Computed values

| Formula | Symmetry | Theory | Formation energy [eV atom⁻¹] |
|---|---|---|---|
| Cr4AgHgSe8 | F-43m | GGA-PBEsol | -0.40 |